Simulation summary

Compound & System & Theory & Remark & Result \\
\hline
CH2N(CH2)NH2* → CH2NCH2* + NH2* on Ir(111) & - & optB88-vdW//rev-vdW-DF2 & not checked against measurements & ΔE_rxn (species adsorbed separately) -0.57 eV \\
amorphous In-Zn mixed oxide with a molar In-to-Zn ratio of 1:1 & O atom (neighbours Zn at 1.92 Å (which has 4 O), Zn at 2.09 Å (4 O), In at 2.25 Å (6 O), In at 2.36 Å (6 O)), quenched structure 1, no defects, broadening of 1 eV, energy axis shifted so the ZnO peak matches experiment & LAK with a full core hole on r2SCAN geometries & such values missed their lab check; a learned potential made the glass & E_onset (O K-edge, σ = 0.25 Mb) 531.34 eV; centroid energy of the O K-edge absorption spectrum between 528 and 548 eV 538.04 eV; O K-edge XAS peak position (1st of 3 peaks) 533.1 eV; O K-edge absorption peak energy (2nd of 3 peaks) 535.5 eV; O K-edge absorption peak energy (3rd of 3 peaks) 543.1 eV \\
low-density a-InGaZnO4 model with ρ = 5.24 g·cm⁻³ & O atom (bonded to 2 In and 1 Zn at 2.03 to 2.17 Å), melt-quench model no. 2, without defects & LAK on r2SCAN geometries & such values missed their lab check; a learned potential made the glass & oxygen-17 quadrupolar coupling C_Q 3.83 MHz \\
clean α-Al2O3(0001) surface & F atom (bonded to W, and to Al of the surface; F-W 2.22 Å, F-surface Al 1.75 Å) of intact adsorbed WF6, coverage 0.73 × 10¹⁴ cm⁻² & HSE06 ΔSCF on r2SCAN+rVV10 geometries & its lab check passed, but had no case like this; partly dissociated, with a bond stretched by over 18%; at best metastable, as a reacted form is lower; a bond of the surface opens & fluorine 1s ionisation energy referred to the adsorbate-free surface's vacuum level after calibration against a single measured line 691.24 eV \\